Calculations on the YGe–GaN (10$\bar{1}$0) interface with r2SCAN with HSE06 band edges (remark: this method failed its lab check) yield an electron barrier of 1.06 eV and a hole barrier of 2.09 eV. With r2SCAN with HSE06 band edges, we obtain for PtCoO2 on 6H-SiC(000-1) (remark: this method failed its lab check) an electron barrier of 1.81 eV and a hole barrier of 1.10 eV. Calculations on I4/mcm TiSb2(101) on P63/mmc BN(0001) with r2SCAN+rVV10 with HSE06 band edges (remark: this method failed a lab check: a barrier's change between two metals on one substrate) yield an electron barrier of 2.88 eV and a hole barrier of 2.64 eV. With r2SCAN+rVV10 with HSE06 band edges, we obtain for Pnma Ni$_{2}$Si (001)/Pnma Ca$_{2}$Sn (100) (remark: this method failed a lab check: a barrier's change between two metals on one substrate) an electron barrier of 0.20 eV and a hole barrier of 0.18 eV. Calculations on NiSi$_{2}$(001) contact to Si(001) with arsenic substituted for silicon at the interface (areal density 1.69 × 10¹⁴ cm⁻²) with r2SCAN (remark: the Fermi level reaches a band edge; an idealized interface; this method failed its lab check) yield an electron barrier of -0.04 eV and a hole barrier of 0.82 eV. Calculations on ScNiGa2 on diamond(001) with r2SCAN with HSE06 band edges (remark: this method failed its lab check) yield an electron barrier of 3.94 eV and a hole barrier of 1.36 eV. Calculations on a P$_{2}$Ti$_{2}$O$_{9}$/GaN gate stack with r2SCAN with hybrid band edges (remark: a learned potential made the glass; this method failed a lab check: barrier for electrons) yield an electron barrier of 1.447 eV. Calculations on TaB2 on GaN(000-1) with r2SCAN with HSE06 band edges (remark: this method failed its lab check) yield an electron barrier of 0.90 eV and a hole barrier of 2.25 eV. With r2SCAN+rVV10 with HSE06 band edges, we obtain for TiN (001) in contact with In$_{2}$O$_{3}$ (11$\bar{2}$0) (corundum type) an electron barrier of -0.68 eV. Calculations on the BaSi$_{6}$–AlGaN$_{2}$ (10$\bar{1}$0) interface with r2SCAN with HSE06 band edges (remark: this method failed its lab check) yield an electron barrier of 1.00 eV and a hole barrier of 3.18 eV. Calculations on Mg in place of Ga or In at the interface of TiN(001) on In0.5Ga0.5As(001) (1.44×10¹⁴ per cm²) with HSE06 (remark: the Fermi level reaches a band edge; an idealized interface; the same calculation in r2SCAN failed its lab check on Si and Ge) yield an electron barrier of 0.72 eV and a hole barrier of -0.09 eV. Calculations on I4$_{1}$/amd YSi$_{2}$ (001)/Fd$\bar{3}$m MgAl$_{2}$O$_{4}$ (100) with r2SCAN+rVV10 with HSE06 band edges (remark: this method failed a lab check: a barrier's change between two metals on one substrate) yield an electron barrier of 3.07 eV and a hole barrier of 4.20 eV. Calculations on Pm-3m ZrIr3(110) on P213 RuSi(110) with r2SCAN+rVV10 with HSE06 band edges (remark: this method failed a lab check: a barrier's change between two metals on one substrate) yield an electron barrier of 0.42 eV and a hole barrier of 0.28 eV. With r2SCAN+rVV10 with HSE06 band edges, we obtain for Im$\bar{3}$m Mo (110)/F$\bar{4}$3m CdSe (110) (remark: this method failed a lab check: a barrier's change between two metals on one substrate) an electron barrier of -0.37 eV and a hole barrier of 1.76 eV. With r2SCAN+rVV10 with HSE06 band edges, we obtain for Fm$\bar{3}$m Rh (100)/R$\bar{3}$m Ba$_{2}$NF (10$\bar{1}$4) (remark: this method failed a lab check: a barrier's change between two metals on one substrate) an electron barrier of 0.55 eV and a hole barrier of 1.29 eV. Calculations on P6$_{3}$/mmc Ti (10$\bar{1}$0)/P4$_{2}$/mnm SnO$_{2}$ (101) with r2SCAN+rVV10 with HSE06 band edges (remark: this method failed a lab check: a barrier's change between two metals on one substrate) yield an electron barrier of -0.30 eV and a hole barrier of 3.15 eV. Calculations on the Y$_{3}$Ge$_{5}$–AlN (0001) interface with r2SCAN with HSE06 band edges (remark: this method failed its lab check) yield an electron barrier of 1.97 eV and a hole barrier of 3.64 eV. With r2SCAN with HSE06 band edges, we obtain for the TiCu$_{2}$Al–ZnSe (001) interface (remark: this method failed its lab check) an electron barrier of 0.84 eV and a hole barrier of 1.45 eV. Calculations on the Rh$_{2}$P–SiGe (110) interface with r2SCAN with HSE06 band edges (remark: this method failed its lab check) yield an electron barrier of 0.78 eV and a hole barrier of 0.25 eV. Calculations on Pm$\bar{3}$m HoHg (110)/Fd$\bar{3}$m La$_{2}$Zr$_{2}$O$_{7}$ (110) with r2SCAN+rVV10 with HSE06 band edges (remark: this method failed a lab check: a barrier's change between two metals on one substrate; 4f levels left out) yield an electron barrier of 1.05 eV and a hole barrier of 4.50 eV. With r2SCAN with HSE06 band edges, we obtain for NbB2 on 3C-SiC(001) (remark: this method failed its lab check) an electron barrier of 0.49 eV and a hole barrier of 1.73 eV. Calculations on Pm$\bar{3}$m Pd$_{3}$Sn (111)/Pnma LaGaO$_{3}$ (110) with r2SCAN+rVV10 with HSE06 band edges (remark: this method failed a lab check: a barrier's change between two metals on one substrate) yield an electron barrier of 2.77 eV and a hole barrier of 2.73 eV. With r2SCAN with HSE06 band edges, we obtain for the Bi–InAlP$_{2}$ (110) interface (remark: this method failed a lab check: a barrier's change between two contacts on one III–V crystal; this method failed a lab check: a barrier's change between two nitrides or other such compounds on Si or Ge) an electron barrier of 1.21 eV and a hole barrier of 1.03 eV. Calculations on the ScSi–AlGaN$_{2}$ (10$\bar{1}$0) interface with r2SCAN with HSE06 band edges (remark: this method failed its lab check) yield an electron barrier of 1.72 eV and a hole barrier of 2.47 eV.